{"compound": "CrSn2", "space_group": "P6222", "system": "+1.5% biaxial strain in the (0001) plane", "method": "r2SCAN+SOC", "D(E) averaged from about 0.2 eV below to about 0.2 eV above EF [states/eV per atom]": 0.635, "maximum site-projected spin moment [μB]": 3.485, "magnitude of the largest atomic orbital magnetic moment [μB]": 0.018}
{"compound": "GeSeTe", "space_group": "P3m1, No. 156", "method": "optB88-vdW", "D(E) averaged from about 0.2 eV below to about 0.2 eV above EF [states/eV per atom]": 0.594, "⟨vF⟩ [10⁵ m/s]": 9.023}
{"compound": "ordered W0.25Mo0.75", "space_group": "P21/m, No. 11", "method": "DFT-r2SCAN", "D(E) averaged from about 0.2 eV below to about 0.2 eV above EF [states/eV per atom]": 0.784}
{"compound": "InPt2Y2", "space_group": "P4/mbm, No. 127", "method": "DFT-r2SCAN", "remark": "doubtful", "D(E) averaged from about 0.2 eV below to about 0.2 eV above EF [states/eV per atom]": 0.497}
{"compound": "full-Heusler SnNi2Hf", "space_group": "Fm-3m, No. 225", "method": "DFT-r2SCAN", "D(E) averaged from about 0.2 eV below to about 0.2 eV above EF [states/eV per atom]": 0.494, "⟨vF⟩ [10⁵ m/s]": 4.196, "polycrystalline shear modulus in the Voigt-Reuss-Hill approximation [GPa]": 56.95, "polycrystalline Young's modulus (Hill) [GPa]": 153.6, "C11 [GPa]": 212.5, "C12 [GPa]": 147.7}
{"compound": "Al2B3As3Sb2", "space_group": "Imm2, No. 44", "method": "DFT-r2SCAN", "D(E) averaged from about 0.2 eV below to about 0.2 eV above EF [states/eV per atom]": 0.051}
{"compound": "PdMg2O3", "space_group": "Immm, No. 71", "system": "applied [100]–[010] shear of +2.25%", "method": "DFT-r2SCAN", "D(E) averaged from about 0.2 eV below to about 0.2 eV above EF [states/eV per atom]": 0.579, "E(ε) − E(0) [meV atom⁻¹]": 1.388, "shear stress [GPa]": 1.957}
{"compound": "AlMg2Si2", "space_group": "Immm, No. 71", "system": "uniaxially strained by +1.6% along [010]", "method": "WC", "D(E) averaged from about 0.2 eV below to about 0.2 eV above EF [states/eV per atom]": 0.371}
{"compound": "Co5Ir2Pt3", "space_group": "P3m1, No. 156", "method": "DFT-PBEsol", "D(E) averaged from about 0.2 eV below to about 0.2 eV above EF [states/eV per atom]": 1.183, "near-EF spin polarization [%]": -20.06, "maximum site-projected spin moment [μB]": 1.904}
{"compound": "FeScC2", "space_group": "Amm2, No. 38", "method": "DFT-PBEsol", "D(E) averaged from about 0.2 eV below to about 0.2 eV above EF [states/eV per atom]": 0.552, "⟨vF⟩ [10⁵ m/s]": 2.276, "near-EF spin polarization [%]": -26.37, "maximum site-projected spin moment [μB]": 0.826}
{"compound": "Ni2PdWGe2", "space_group": "P4mm, No. 99", "method": "DFT-HSE06", "D(E) averaged from about 0.2 eV below to about 0.2 eV above EF [states/eV per atom]": 0.443}
{"compound": "Ni2PdPtSiGe3", "space_group": "Pm, No. 6", "system": "-2.4% axial strain along [001] at fixed cross-section", "method": "rSCAN", "D(E) averaged from about 0.2 eV below to about 0.2 eV above EF [states/eV per atom]": 0.289}
{"compound": "RhFe2Cr", "space_group": "I4/mmm, No. 139", "method": "DFT (LDA)", "remark": "doubtful", "D(E) averaged from about 0.2 eV below to about 0.2 eV above EF [states/eV per atom]": 1.331, "⟨vF⟩ [10⁵ m/s]": 2.524, "near-EF spin polarization [%]": 0.25, "maximum site-projected spin moment [μB]": 1.497}
{"compound": "Ir2Pd3PtFe2", "space_group": "Pmmm, No. 47", "method": "DFT-r2SCAN", "D(E) averaged from about 0.2 eV below to about 0.2 eV above EF [states/eV per atom]": 0.766, "near-EF spin polarization [%]": 20.37, "maximum site-projected spin moment [μB]": 3.435}
{"compound": "CrZr4N5", "space_group": "R-3m, No. 166", "method": "MS2", "D(E) averaged from about 0.2 eV below to about 0.2 eV above EF [states/eV per atom]": 0.300, "near-EF spin polarization [%]": -13.86, "maximum site-projected spin moment [μB]": 2.425}
{"compound": "MgMoIr2", "space_group": "P4/mmm", "method": "LAK", "D(E) averaged from about 0.2 eV below to about 0.2 eV above EF [states/eV per atom]": 0.515, "⟨vF⟩ [10⁵ m/s]": 6.378}
{"compound": "Ca3YPt4", "space_group": "I4/mmm", "system": "-0.75% uniaxial strain along [001]", "method": "r2SCAN+D3(BJ)", "D(E) averaged from about 0.2 eV below to about 0.2 eV above EF [states/eV per atom]": 0.297, "E(ε) − E(0) [meV atom⁻¹]": 0.309, "tension-positive uniaxial stress [GPa]": -0.633}
{"compound": "Mg3TiRh4", "space_group": "P4/mmm", "system": "+3.6% uniaxial strain along [001]", "method": "DFT-PBEsol", "D(E) averaged from about 0.2 eV below to about 0.2 eV above EF [states/eV per atom]": 0.389, "tension-positive uniaxial stress [GPa]": 4.884}
{"compound": "Pd6MnHf", "space_group": "P4/mmm, No. 123", "method": "DFT-HSE06", "D(E) averaged from about 0.2 eV below to about 0.2 eV above EF [states/eV per atom]": 0.395, "near-EF spin polarization [%]": -8.34, "maximum site-projected spin moment [μB]": 4.475}
{"compound": "SnAlAu2Ba", "space_group": "P4/nmm, No. 129", "system": "at p = 2 GPa", "method": "AM05", "D(E) averaged from about 0.2 eV below to about 0.2 eV above EF [states/eV per atom]": 0.564}
{"compound": "Ru4WTi5", "space_group": "P4/mmm, No. 123", "method": "WC", "D(E) averaged from about 0.2 eV below to about 0.2 eV above EF [states/eV per atom]": 0.465}
{"compound": "Bi2AsSeCl", "space_group": "I-4m2, No. 119", "system": "at p = 1 GPa", "method": "DFT (LDA)", "D(E) averaged from about 0.2 eV below to about 0.2 eV above EF [states/eV per atom]": 0.138}
{"compound": "Cu2Pd4YSi", "space_group": "R-3m, No. 166", "system": "-1.5% biaxial strain parallel to (0001)", "method": "DFT-HSE06", "D(E) averaged from about 0.2 eV below to about 0.2 eV above EF [states/eV per atom]": 0.359, "E(ε) − E(0) [meV atom⁻¹]": 4.649, "average in-plane stress (σxx + σyy)/2 (tensile > 0) [GPa]": -3.402}
{"compound": "W2TiSiC4", "space_group": "P3m1", "method": "DFT-r2SCAN", "D(E) averaged from about 0.2 eV below to about 0.2 eV above EF [states/eV per atom]": 0.464, "polycrystalline shear modulus in the Voigt-Reuss-Hill approximation [GPa]": 67.98, "polycrystalline Young's modulus (Hill) [GPa]": 184.8, "C11 [GPa]": 312.9, "C12 [GPa]": 169.3, "C13 [GPa]": 163.6}